DFT results

Cu₄Sn₃Bi [Pmm2]; r2SCAN+SOC (remark: doubtful: it includes the strain energy of another functional's geometry); formation energy per atom: 0.1 eV per atom
pyrite platinum dinitride, Ge-on-N substitution (GeN), sublattice concentration 1/16; MS-PBEl (remark: doubtful: the moment doesn't fit the electron count, so bands are partly filled on this k-mesh); total magnetic moment per cell: 0.533 μB; max. atomic spin moment ms: 0.173 μB
Y₅TaNbO₁₂ [C2]; SOGGA; calculated energy band gap: 0.0 eV
CaCo₂Si₂ [I4/mmm], (100) face, 7.7-Å-thick slab; DFT (PBEsol); density of states N(E) averaged over approximately EF ± 0.2 eV: 0.609 states/eV per atom
Co₂CuAl₃ [P4/mmm], Cd-on-Cu substitution (CdCu), sublattice concentration 1/4; r2SCAN meta-GGA; lattice parameter along the a axis: 2.838 Å; c lattice constant: 9.092 Å; average nearest-neighbor distance at the 14-coordinate dopant site: 2.791 Å; atomic volume change ΔΩ/Ω0: 3.626 %
CaAgGe₂ [Pnma], (001) face, 11.1-Å-thick slab; DFT-LDA; density of states N(E) averaged over approximately EF ± 0.2 eV: 0.300 states/eV per atom
CaAu₈Al₄ [C2/m], In-on-Al substitution (InAl), sublattice concentration 1/8; MS1; density of states N(E) averaged over approximately EF ± 0.4 eV: 0.309 states/eV per atom
Sr₂TiTaO₆ [Fm3̄m], La-on-Sr substitution (LaSr), sublattice concentration 1/8; r2SCAN meta-GGA (remark: doubtful); substitutional energy: 0.2 eV